Calculated properties

orthorhombic Zr2V3Si4 (space group No. 62) | DFT (r2SCAN) | magnetic moment 0.0 μ_B/atom
monoclinic Ta6Nb5 (space group No. 12) | DFT (r2SCAN) | magnetic moment 0.0 μ_B/atom